K$_{40}$Cu$_{7}$PO$_{16}$Se$_{8}$ in Fmm2 by DFT (r2SCAN) → magnetic moment per atom 0.00 μ_B/atom
Mg$_{6}$GeSe$_{8}$ in Fm$\bar{3}$m, Ag interstitial by r²SCAN+rVV10 → ΔV on adding one Ag atom 4.2 Å³, Ag-induced change in net cell magnetic moment (one atom added) 0.00 Bohr magnetons
Sr$_{3}$InN$_{3}$ in P6$_{3}$/m by DFT (r2SCAN) → cell volume per atom 20.4 Å³/atom
Ta$_{8}$Mo$_{7}$S in P4mm by r²SCAN+rVV10 → heat of formation -0.29 eV atom⁻¹
Hf$_{3}$Hg$_{4}$C$_{2}$(0001) in P$\bar{3}$m1 by DFT (r2SCAN) → γ$_{surf}$ 0.41 J/m²
KSr$_{2}$Ir$_{6}$Si$_{6}$ in Fmmm, neutral Sr vacancy by DFT (r2SCAN) → change in net spin moment caused by a single vacancy 0.00 Bohr magnetons
Cu2ZnSiTeSe3 in Cm, (010) surface by RPBE → E$_{ad}$ of C using RPBE 4.03 eV
PbAsO$_{2}$I(010) in Cc, against: water by band alignment (HSE06, as a correction to r²SCAN+rVV10) → energy difference E$_{C}$ − E(H⁺/H₂) at pH 7 (HSE06, vacuum scale) 0.20 eV, OER driving force of photogenerated holes at pH 7 from HSE06 1.30 eV, min(HER margin, OER margin) at pH = 7 (HSE06, most stable surface) 0.20 eV
La$_{3}$ZnAlSeS$_{6}$(10$\bar{1}$0) in P6$_{3}$ by r²SCAN+rVV10 → semilocal IP 5.56 eV, semi-local DFT electron affinity (EA) 3.07 eV
Ba$_{8}$Hf$_{6}$O$_{19}$ in P4/mmm by DFT (r2SCAN) → K$_{0}$ 120 GPa
Li$_{7}$AlNb$_{2}$O$_{10}$(010) in P2/c by DFT (r2SCAN) → γ$_{surf}$ 0.86 J/m²
cubic GaMo$_{4}$S$_{8}$ by DFT (r2SCAN) → ρ$_{calc}$ 5.03 g/cm³, energy above the lowest-energy combination of other phases -12 meV/atom, atomization energy per atom 4.70 eV atom⁻¹
Na22Sb7S31 in P2 by hybrid DFT (HSE06) → theoretical E$_{g}$^dir 1.65 eV
Li$_{4}$Pt$_{7}$As$_{6}$(211) in Im$\bar{3}$m by DFT (r2SCAN) (remark: on (211), next to Pt) → r2SCAN CH$_{4}$(g) dissociative chemisorption barrier 1.32 eV, r2SCAN CH$_{4}$* dissociation barrier 1.54 eV, CH$_{4}$ dissociation TS energy (r2SCAN) 1.32 eV, r²SCAN co-adsorption energy of adjacent CH$_{4}$ fragments 0.67 eV
Na$_{2}$CaPd$_{2}$ in Immm by DFT (r2SCAN) → ρ$_{calc}$ 4.32 g/cm³, atomization energy per atom 2.76 eV atom⁻¹, DOS at E$_{F}$ 0.281 per eV per atom
RbSc$_{4}$As$_{2}$Te$_{3}$(0001) in P$\bar{6}$m2 by DFT (r2SCAN) → vacuum work function 1.68 eV